DFT results

- amorphous InGaZnO4 of low density (5.24 g/cm³), O atom (bonded to 2 Ga and 1 Zn; 2.74 Å from the defect) at an O vacancy (charge 0; the missing O was bonded to 2 In and 2 Zn; nearest metals In at 2.1 Å, In at 2.1 Å, Zn at 2.5 Å, Zn at 2.6 Å and Ga at 3.7 Å): HSE06 on r²SCAN geometries (remark: such values missed their lab check; a learned potential made the glass; includes a lasting rearrangement of the glass; the sign means little, as η is near 1) ¹⁷O quadrupole coupling C_Q (eQV_zz/h) -4.06 MHz
- amorphous HfO2 with 6.7×10¹⁴ OH/cm², reaction O-H* + HfCp2Cl2 → O-Hf(C5H5)2Cl* + HCl (HfCp2Cl2 = dichlorobis(cyclopentadienyl)hafnium) at a full inhibitor layer of aniline (bound by aniline + OH* → C6H6N* + H2O; 4.2 per nm²), less one molecule per cell,, 1.19 nm² cell: optB88-vdW//r²SCAN+rVV10 (remark: not checked against measurements; a surface atom is drawn up, over an unknown barrier; one patch of a glass that a learned potential made) reaction energy from the separated reactants to the separated products 1.20 eV
- clean Ru(0001), Cl atom (in Cl3OW; bonded to W, and to 2 Ru of the surface) of reacted WOCl4 (split into Cl3OW (on Ru) and Cl (on Ru)), coverage 0.99 per nm²: RPBE ΔSCF on r²SCAN+rVV10 geometries (remark: not checked against measurements; other products may be lower) BE(Cl 2p3/2) + Φ(adsorbate-free surface) − BE(Cl 2p3/2, Cl bonded to W in WOCl4 gas) -2.28 eV
- amorphous SiO2 with 4.1 OH per nm², band of the bend of OH bonded to Si (the highest in wavenumber of 3 such; one mode per cell) at the reacting site after the step O-H* + SiH3(NiPr2) → O-SiH3* + HNiPr2, 1.5 nm² cell: DFT (PBEsol) (remark: not checked against measurements; one small patch, and a learned potential made the glass; the product may have lower forms) IIR per cell (E ⊥ surface) 19 km/mol